DFT results

According to DFT (r2SCAN), an O atom (bonded to 2 Ga and 1 Zn; 3.44 Å from the defect) at an O vacancy holding two H (charge 0; as two H on metals; the missing O was bonded to 2 In, 1 Ga and 1 Zn; nearest metals Ga at 1.8 Å, In at 2.2 Å, In at 2.3 Å, Zn at 2.3 Å and In at 3.6 Å) in amorphous InGaZnO4 (cooled at 270 K/ps) (remark: such values missed their lab check; a learned potential made the glass) has a ¹⁷O quadrupolar coupling constant C_Q of 5.43 MHz and an asymmetry parameter η of the electric field gradient tensor of 0.22.